When the oxidative addition (OA) of gaseous PH3 to gaseous Ir(acac)(CO)2 giving gaseous IrH(acac)(PH2)(CO)2 (acac: acetylacetonate) is calculated with ωB97X-D3(BJ), the distance in the product between the formerly bonded P and H atoms is 2.77 Å, the MBO(P···H) for the cleaved bond in the product is 0.04, the product Ir-P bond length (bond formed by the reaction) is 2.39 Å, the product Mayer bond order for the newly created Ir–P bond is 0.89, the product Ir-H bond length (bond formed by the reaction) is 1.58 Å and the product Mayer bond order for the newly created Ir–H bond is 0.86.